DFT results

Q: What does r2SCAN on r2SCAN+rVV10 geometries give for an O atom (bonded to H and C; donating an H bond to O) of intact adsorbed hexafluoroacetylacetone (enol) on F/a-Al2O3 at 7.2 F atoms nm⁻² (coverage 0.90 × 10¹⁴ cm⁻²) (remark: one small patch, and a learned potential made the glass; the surface is metastable, as it has a lower form)?
A: The Bader effective charge of oxygen in the ground state is -1.20 e, the QTAIM charge of O in the presence of the core hole, including the hole's charge is -0.74 e and the gain in QTAIM electron population of the adsorbate due to the core hole (exaggerates the charge transfer) is 0.13.

Task: estimate the rev-vdW-DF2 result for AlCl2 adspecies on the Al termination of NiAl(100) (remark: this method missed its lab check).
Answer: energy of formation from Al(s), HCl(g) and H2(g) -3.72 eV

Q: What does HSE06 ΔSCF on r2SCAN+rVV10 geometries give for a Cl atom (in Cl3Si; bonded to Si, and to Mg of the surface; Cl-Si 2.19 Å, Cl-surface Mg 2.67 Å; one of 2 alike) of the adsorbed product of the step Si2Cl6 → SiCl3* + SiCl3* (SiCl3 = trichlorosilyl) on pristine MgO (100) facet (coverage 0.71 × 10¹⁴ cm⁻²) (remark: not checked against measurements; the product may have lower forms)?
A: The Cl 2p3/2 core-level shift (CLS) from the line of Cl bound to Si in gas-phase Si2Cl6 is -3.29 eV.

Q: What does r2SCAN give for grain boundary diffusion of Mg along the Σ7 (321)[-111] symmetric tilt boundary in fcc Rh (remark: this method missed its lab check)?
A: The solute segregation energy from the preferred site in bulk rhodium (negative for binding) is -0.18 eV.

Q: What does r2SCAN give for MgZnO2, Pmc2₁ phase, with 12.5% of Mg replaced by Sn (2.6 × 10^21 cm^-3) (ordered alloy phase, periodic dopants in the neutral charge state, undoped r2SCAN lattice vectors, spin-orbit effects omitted) (remark: not checked against measurements; the host is distorted throughout the cell)?
A: The shift caused by doping in the lowest of the levels split from the top of the valence band is -0.275 eV, the lowest-sublevel spectral weight of the split valence band edge E_v is 37 %, the energy of the second-lowest VBM-derived level in the doped crystal relative to the undoped VBM is 0.103 eV and the spectral weight (SW) of the second lowest of the levels split from the top of the valence band is 44 %.

Task: estimate the r2SCAN result for an O atom (bonded to 4 Zn; 3.99 Å from the defect) at an O vacancy (charge +2; the missing O was bonded to 4 Zn; nearest metals Zn at 2.3 Å, Zn at 2.4 Å, Zn at 2.6 Å, Zn at 3.3 Å and Zn at 3.4 Å) in amorphous gallium zinc oxide with an atomic Ga:Zn ratio of 1:5 (remark: not checked against measurements; a learned potential made the glass; without the cell's charged background, about 0.2 eV higher per unit of positive charge; with the core hole its sign may differ).
Answer: O 1s binding energy shift without final-state effects, relative to the O average in the defect-free film 0.15 eV and initial-state O 1s core-level binding energy shift relative to the same atom in the defect-free structure 0.06 eV

Task: estimate the r2SCAN result for Mo-doped Zn2SnO4 (P4122), 25% Mo_Sn, 3.1×10²¹ cm⁻³ (periodic neutral impurities, r2SCAN lattice of the undoped host, spin-orbit coupling neglected) (remark: not checked against measurements).
Answer: band centre of the minority-spin Mo d states in the conduction band above the VBM 4.01 eV, bottom of the minority-spin Mo d level in the conduction band above the valence band edge 3.33 eV, maximum energy of the minority-spin Mo d level within the conduction band above the VBM 4.70 eV, fractional occupation of the conduction-band Mo d level in the minority spin channel 0.0 % and Mo character of the minority-spin Mo d resonance in the conduction band 73 %

Q: What does r2SCAN give for P on Si's site in ZrSiO4 (I41/amd) (net spin 0 μB at charge +1 and 1 μB at charge 0) (remark: one charge is never the lowest (negative U); such values missed their lab check)?
A: The lattice relaxation energy in charge state +1, starting from the relaxed structure of charge state 0 is 0.37 eV, the Huang–Rhys factor in charge state +1, starting from the geometry of charge state 0 is 4.4, the energy of the effective phonon mode at charge +1, 1D configuration coordinate for the +1/0 transition is 58 meV, the energy of the effective phonon mode at charge 0, 1D configuration coordinate for the +1/0 transition is 41 meV and the full width at half maximum of the emission band at 0 K for hole capture at charge 0 is 0.44 eV.

Task: estimate the RPBE result for Ni2Al3 (P-3m1) (D513 structure, in shear on (10-11) along [-12-10], other stresses relaxed) (remark: the same calculation in r2SCAN missed its lab check; the indices depend on the axes' setting, which may be turned 180° about c from the usual one).
Answer: ideal shear strength (first maximum of the true stress) 14.2 GPa

Q: What does LDA give for perovskite SrZrO3 with 1 Ga for Zr and 1 F for O in 8 formula units (lowest arrangement found, stress-free, space group P1, pseudocubic axes a ≤ b ≤ c) (remark: not checked against measurements; the cell is polar, so this may be a frozen ferroelectric's response; includes local shifts around the defects)?
A: The P_ion (formal charges) is 1.6 μC cm⁻².

Q: What does r2SCAN give for a Zn atom (bonded to 4 O; 2.20 Å from the defect) at an O vacancy holding one H (charge -1; as H on metal; the missing O was bonded to 3 In and 1 Zn; nearest metals In at 2.0 Å, Zn at 2.2 Å, In at 2.3 Å, In at 2.3 Å and Ga at 3.0 Å) in amorphous In-Ga-Zn oxide (In:Ga:Zn = 3:1:1) (remark: not checked against measurements; a learned potential made the glass; it may ionize in a larger cell; metals trap two of the electrons, and in HSE06 such forms are almost never as stable as charge +1; includes a lasting rearrangement of the glass; without the cell's charged background, about 0.2 eV higher per unit of positive charge; with the core hole its sign may differ)?
A: The Zn 1s binding energy shift without final-state effects, relative to the Zn average in the defect-free film is -0.03 eV and the initial-state Zn 1s core-level binding energy shift relative to the same atom in the defect-free structure is 0.15 eV.

Q: What does ωB97M-V//ωB97X-D3(BJ) give for the gas-phase dissociation Pt(CO)2(NCMe) → Pt(CO)2 + MeCN (NCMe: acetonitrile) (remark: not checked against measurements)?
A: The 0 K bond dissociation energy is 0.43 eV.

Q: What does r2SCAN give for a vanadium atom occupying a Ti lattice site in rutile (titanium(IV) oxide) (charge state +1) (remark: such values missed their lab check, which had only other elements)?
A: The ΔE_B(Ti 2p) relative to the perfect crystal (initial state, mean of 2 atoms 3.0 Å from the defect centre) is 0.04 eV and the ΔE_B(Ti 2p) relative to the perfect crystal (initial state, mean of 4 atoms 3.5 Å from the defect centre) is -0.08 eV.

Task: estimate the PBEsol result for the band of the antisymmetric C-H stretch of CH3 bonded to N (the lower in wavenumber of 2 such; 4 modes per cell) at the reacting site before the step N-Hf(NH2)(NMe2)2* + NH3 → N-Hf(NH2)2(NMe2)* + HNMe2 (earlier: Hf(NMe2)4 binds at N-H and loses NMe2 as HNMe2, then NH3 replaces the grafted group's NMe2 with NH2, releasing HNMe2) on β-Si3N4(0001) (NH2: 6.0 nm⁻², NH: 6.0 nm⁻²) (simulation cell of 1.5 nm²) (remark: such values missed their lab check in r2SCAN+rVV10).
Answer: harmonic band position averaged over modes with intensities as weights 2865 cm-1

Task: estimate the r2SCAN result for an In atom (bonded to 5 O; 2.73 Å from the defect) at interstitial H (charge +1; as a hydroxyl; nearest metals Ga at 2.5 Å, In at 2.6 Å, In at 2.7 Å, In at 2.8 Å and In at 2.8 Å) in amorphous mixed oxide of indium, gallium and zinc in the atomic proportions 3:2:1 (remark: not checked against measurements; a learned potential made the glass; without the cell's charged background, about 0.2 eV higher per unit of positive charge; with the core hole its sign may differ).
Answer: In 1s binding energy shift without final-state effects, relative to the In average in the defect-free film 0.32 eV and initial-state In 1s core-level binding energy shift relative to the same atom in the defect-free structure 0.14 eV

Q: What does PBEsol on HSE06 geometries give for an In atom occupying a Ga lattice site neighboring a Mn atom occupying a Ga lattice site (In_Ga–Mn_Ga) in hexagonal gallium mononitride (charge 0, spin 2, about Cs symmetry, nucleus: Ga with 4 N at 1.93 to 1.96 Å, 3.23 Å from the atom with the most spin, mean of 2 alike) (remark: the isotropic part lacks core polarization)?
A: The isotropic hf interaction constant a of ⁶⁹Ga is 23.1 MHz and the axial hyperfine coupling constant b of ⁶⁹Ga (with A∥ = a + 2b) is 1.64 MHz.

Task: estimate the r2SCAN result for a Pd atom occupying a Zn lattice site (Pd_Zn) in Zn4SeS3 (P-43m) (ordered alloy) (remark: the spin is unsure).
Answer: number of unpaired electrons (q = 0) 2, number of unpaired electrons (q = -1) 1, number of unpaired electrons (q = -2) 0.0, μ_Pd in the PAW sphere at defect charge state q = 0 0.95 μB and μ_Pd in the PAW sphere at defect charge state q = -1 0.57 μB

Task: estimate the r2SCAN on HSE06 geometries result for an Al atom occupying a Zr lattice site neighboring interstitial H (Al_Zr–H_i) in baddeleyite (zirconium(IV) oxide) (charge -1, spin 1/2, about C1 symmetry, nucleus: O with 4 Zr at 2.16 to 2.28 Å, 2.18 Å from the atom with the most spin) (remark: this charge is never the stable one; in a test radical the isotropic part was over 25% off the all-electron value).
Answer: ¹⁷O Fermi contact term -3.09 MHz and ¹⁷O anisotropic HFCC A_aniso (A∥ = A_iso + 2A_aniso) -5.67 MHz

Task: estimate the one-shot HSE06 on r2SCAN+rVV10 orbitals and geometries result for a vacuum-separated ZrO2 (010) slab containing 6 cation planes and constructed from the non-centrosymmetric orthorhombic structure (space group Pca2_1) (clean 2×1 slab, polar direction c, 1 V_O and 2 substitutional Gd on Zr sites per 54 Å² cell, dopants in cation layer 1 (surface)) (remark: the same calculation in r2SCAN+rVV10 missed its lab check; the doped film is only metastable with the dopants in the middle; includes a rearrangement of a face with the dopants in the middle).
Answer: energy of segregation from the middle of the film (negative if exothermic) 0.214 eV per Gd

Q: What does TASK give for an O vacancy near the interface of Al2O3 on As-terminated GaAs(001) (2.2 Å into the amorphous Al2O3 from interface 1, the upper As-terminated (001) face of GaAs against Al2O3, at a site bonded to 4 Al) (remark: one site in one model; a nearby site is lower; a lower state of another sort isn't counted; includes a wider rearrangement of the stack; not converged with the cell's size; a lower structure may be missing; the same calculation in HSE06 missed its lab check)?
A: The U_eff = E(q+1) + E(q−1) − 2E(q) at q = +1 is -0.26 eV.

Q: What does r2SCAN give for a Ga atom occupying a Sn lattice site neighboring a N atom occupying an O lattice site (Ga_Sn–N_O) in cassiterite (tin(IV) oxide) (charge +4, C1 symmetry, local vibrational mode: the 4th highest of 4 found about its light atoms, in a phonon gap) (remark: its lab check passed, but had no case like this)?
A: The harmonic ¹⁴N → ¹⁵N isotope shift for the defect N atom is -2.9 cm-1 and the harmonic isotopic shift on replacing ¹⁶O with ¹⁸O at a site 1.27 Å from the defect's N is -4.8 cm-1.

Q: What does r2SCAN give for interstitial Li at the Ga core of the Lomer edge dislocation in GaAs (F-43m) (Burgers vector 1/2⟨110⟩, line along ⟨110⟩, glide plane (001), core structure: 5/7 ring, one defect per 16.0 Å of line) (remark: this method missed its lab check in Si; the clean dislocation would itself be charged; includes the potential of a charged line, which depends on the cell; the crystal between the cell's cores is strongly sheared)?
A: The E_b to the dislocation (q = +1, E_b > 0 attractive) is 0.68 eV.

Task: estimate the r2SCAN result for manganese impurity atoms dissolved in TiRu (Pm-3m) (Δμ_i ≤ 0 and vacancy E_f ≥ 0 as the only bounds on the rich limits, no limits from other compounds) (remark: this method missed its lab check; may not be converged with the cell's size; this route is in doubt).
Answer: equilibrium activation energy Q for diffusion via Ti vacancies in the Ru-rich limit, measured from its lowest-energy site 5.01 eV and equilibrium activation energy for diffusion by the Ti vacancy mechanism, relative to its most stable site (Ti-rich limit) 8.44 eV

Task: estimate the rev-vdW-DF2 on r2SCAN+rVV10 geometries result for one F atom on free-standing monolayer 1H-MoS2 with two S vacancies, one in each face and as close as they can be (where it lands).
Answer: total magnetization 1 μB